DFT results

When AlMe3 adsorbed on TiN(111), with a full layer of NH in the places of the next N (adsorbed without dissociation, 1.08/nm²) is calculated with rev-vdW-DF2 (remark: an idealized termination), the length of the shortest adsorbate-to-surface Al-N bond is 2.07 Å.